Simulation summary

Calculations on Y3Ag3ZrSe8 [R-3m] with r2SCAN+rVV10 yield a bulk-to-shear modulus ratio of 3.08, a longitudinal acoustic velocity of 3.76 km s⁻¹, a transverse speed of sound of 1.79 km s⁻¹, a vm of 2.01 km s⁻¹, a Debye characteristic temperature of 205 K and a minimum lattice thermal conductivity κ_min of 0.48 W m-1 K-1.